Simulation summary

transition-state theory on rev-vdW-DF2//r2SCAN+rVV10 run on amorphous SiO2 with 4.1 OH per nm², reaction O-H* + HfCp(NMe2)3 → O-Hf(C5H5)(NMe2)2* + HNMe2 (HfCp(NMe2)3 = (cyclopentadienyl)tris(dimethylamido)hafnium) at a full inhibitor layer of bis(dimethylamino)dimethylsilane (bound by SiMe2(NMe2)2 + H* → SiC4H12N* + C2H7N; 2.1 per nm²), less one molecule per cell,, 1.45 nm² cell, gas at 10 Pa (remark: not checked against measurements; one patch of a glass that a learned potential made; the reference layer relaxed to a lower form; the slab has a lower form; with estimated vibrations) finished: log10 of the net turnover frequency in s⁻¹ at 150 °C, neglecting competing reactions = 3.4, log10 of the net turnover frequency in s⁻¹ at 250 °C, neglecting competing reactions = 2.2, log10 of the net turnover frequency in s⁻¹ at 350 °C, neglecting competing reactions = 1.4
HSE06 run on interstitial copper within the layer of free-standing single-layer 2H-MoTe2 (remark: such values missed their lab check) finished: (0/+) CTL above the VBM = 0.51 eV, (0/+) CTL below the CBM = 1.06 eV, CTL (+1/0) w.r.t. vacuum = -4.70 eV, (-/0) CTL above the VBM = 1.13 eV, (-/0) CTL below the CBM = 0.44 eV, CTL (0/-1) w.r.t. vacuum = -4.08 eV
r2SCAN ΔSCF on r2SCAN+rVV10 geometries run on (0001) face of beta-Si3N4 bearing 6.0 NH2 and 6.0 NH species per square nanometre, N atom (in C4H13N2Si; bonded to 2 C and Si; one of 2 alike) of the adsorbed product of the step N-H* + SiH(NMe2)3 → N-SiH(NMe2)2* + HNMe2, adsorption density 0.67 nm⁻² (remark: its lab check passed, but had no case like this; the product may have lower forms) finished: N 1s XPS peak position on a binding-energy scale zeroed at the adsorbate-free surface's vacuum level and calibrated with one measured line = 402.66 eV, N 1s chemical shift referenced to the substrate's own N 1s line = 2.24 eV, N 1s initial-state shift vs. the substrate line = 1.40 eV, final-state contribution to the N 1s core-level shift relative to the substrate peak = 0.84 eV
r2SCAN run on Mn substituting for Rh at the Σ3 (112)[1-10] symmetric tilt grain boundary in CsCl-type RhAl, substituting on the most open Rh site, one solute atom per 0.87 nm² (remark: not checked against measurements) finished: solute segregation energy, referenced to a substitutional site in bulk RhAl (negative values favour segregation) = -0.17 eV